Within GFN1-xTB (tight binding), a sheet of MoW3S8 (remark: doubtful: the cell and its end members may not have kept one structure) is found to have a mixing energy relative to isostructural MoS2 and WS2 sheets of -2.482 meV atom⁻¹.